Simulation summary

crystal, system, method, remark, average bond angle at the anions bridging octahedra [°], max. cell-angle deviation from 90° [°]
Ca-substituted perovskite BaZrO3 (1 Ca on Ba sites per 8 formula units), "unstressed, Pm symmetry, axes ordered a ≤ b ≤ c (pseudocubic)", GGA-PBEsol, not checked against measurements; the perovskite cell's tilts and polarity may come from its cation order, 168.0, 0.1
Ruddlesden-Popper form of Ca5Sn4O13, "Cmc21 symmetry, no applied stress, a ≤ b in the frame of the ideal RP cell", GGA-PBEsol, not checked against measurements, 145.4, 1.8